beta-Sn in I41/amd | HSE12s | lowest optical phonon frequency at Γ (imaginary shown as negative): 47.56 cm^-1
YCuS2 in P3m1 | DFT-r2SCAN | lowest optical phonon frequency at Γ (imaginary shown as negative): 84.44 cm^-1
barium scandium oxide (Ba$_{3}$Sc$_{4}$O$_{9}$) in R3, #146, with the lattice vectors of Ba$_{3}$Lu$_{4}$O$_{9}$ | DFT-r2SCAN | lowest optical phonon frequency at Γ (imaginary shown as negative): 34.64 cm^-1 | ⟨ε$_{∞}$⟩: 4.239 | directionally averaged long-wavelength refractive index: 2.059 | n$_{e}$ − n$_{o}$: 0.056
Rh2CoAl4 in R-3m | DFT-r2SCAN | lowest optical phonon frequency at Γ (imaginary shown as negative): 107.6 cm^-1
ordered MgBr$_{0.5}$I$_{1.5}$ in Pm, #6, +3% [010] uniaxial strain, lateral dimensions fixed | rVV10 | lowest optical phonon frequency at Γ (imaginary shown as negative): 56.68 cm^-1
Li3PS4 in I-42m, on the lattice of Li3PSe4 | DFT (LDA) | lowest optical phonon frequency at Γ (imaginary shown as negative): 98.14 cm^-1 | ⟨ε$_{∞}$⟩: 4.122 | directionally averaged long-wavelength refractive index: 2.030 | n$_{e}$ − n$_{o}$: 0.046
scandium rhodium telluride (ScRhTe) in F-43m, #216, (001)-plane biaxial strain: +2.25%, cell clamped out of plane | DFT-r2SCAN | lowest optical phonon frequency at Γ (imaginary shown as negative): 149.0 cm^-1
ordered KTa$_{0.5}$Nb$_{0.5}$O$_{3}$ in Imm2, #44, under biaxial strain of +2% in the (010) plane | DFT-PBEsol | lowest optical phonon frequency at Γ (imaginary shown as negative): 135.2 cm^-1 | ⟨ε$_{∞}$⟩: 5.114 | directionally averaged long-wavelength refractive index: 2.261; vs observed: KTa0.5Nb0.5O3 (alloy): refractive index 2.275 (film, at 488 nm)
InAlB2P4 in Pmm2 | PET-OMat-S (machine-learned potential) | lowest optical phonon frequency at Γ (imaginary shown as negative): 87.31 cm^-1 | Tr(κ$_{L}$)/3 at room temperature: 25.26 W/(m K) | mean κ$_{lat}$ of the monoisotopic crystal at room temperature: 25.61 W/(m K)
ordered AlP$_{0.8}$Sb$_{0.2}$ in I-4m2, #119 | GFN1-xTB (tight binding) | lowest optical phonon frequency at Γ (imaginary shown as negative): 22.18 cm^-1
TlTeS in Cmcm, #63, external pressure of 4.5 GPa | DFT-HSE06 (remark: doubtful: it relaxed to a cell whose proportions differ from the given one's by over 8%) | lowest optical phonon frequency at Γ (imaginary shown as negative): 31.50 cm^-1
Sc-Pd-Cu-Sn compound ScPdCuSn in F-43m, #216 | DFT-PBEsol | lowest optical phonon frequency at Γ (imaginary shown as negative): 99.50 cm^-1
ordered Ge$_{0.25}$Sn$_{0.75}$ in I-42d, #122 | GFN1-xTB (tight binding) | lowest optical phonon frequency at Γ (imaginary shown as negative): 21.09 cm^-1
α-VIr | HSE12s | lowest optical phonon frequency at Γ (imaginary shown as negative): 133.6 cm^-1
Cu-Sn compound Cu$_{2}$Sn$_{3}$ in P-3m1, #164 | DFT-r2SCAN | lowest optical phonon frequency at Γ (imaginary shown as negative): 57.07 cm^-1
Zr2S in P63/mmc, -1.5% uniaxial strain along [0001] | DFT-r2SCAN | lowest optical phonon frequency at Γ (imaginary shown as negative): 87.30 cm^-1
ordered Ba$_{3}$In$_{0.5}$Ga$_{0.5}$O$_{5}$ in I-42m, #121, under biaxial strain of +3% in the (001) plane | CHGNet 0.3.0 (machine-learned potential) | lowest optical phonon frequency at Γ (imaginary shown as negative): -66.51 cm^-1
HfMo$_{2}$Si$_{2}$C$_{5}$ in P3m1, #156 | DFT-PBEsol | lowest optical phonon frequency at Γ (imaginary shown as negative): 23.30 cm^-1
Mg-Ti-Cr compound MgTi$_{2}$Cr in P4/mmm, #123, with the lattice vectors of MgTi$_{2}$Mo | SevenNet-0 (machine-learned potential) (remark: doubtful: it relaxed to a cell whose proportions differ from the given one's by over 8%) | lowest optical phonon frequency at Γ (imaginary shown as negative): 122.5 cm^-1
PdIrGeSi in Cmmm, #65 | SevenNet-l3i5 (machine-learned potential) (remark: doubtful: it relaxed to a cell whose proportions differ from the given one's by over 8%) | lowest optical phonon frequency at Γ (imaginary shown as negative): -40.48 cm^-1
PbYAgS$_{2}$Se in Cmcm, #63, with the lattice vectors of BaYAgS$_{2}$Se | DFT-PBEsol | lowest optical phonon frequency at Γ (imaginary shown as negative): -47.86 cm^-1
Ti-Ni compound TiNi$_{2}$ in Cmcm, #63, +2% [010] uniaxial strain, lateral dimensions fixed | DFT-PBEsol | lowest optical phonon frequency at Γ (imaginary shown as negative): 120.4 cm^-1
GePb5C2 in Pmm2 | DFT-HSE06 | lowest optical phonon frequency at Γ (imaginary shown as negative): 12.74 cm^-1
Zr3N4 in R-3m | BEEF-vdW | lowest optical phonon frequency at Γ (imaginary shown as negative): 65.73 cm^-1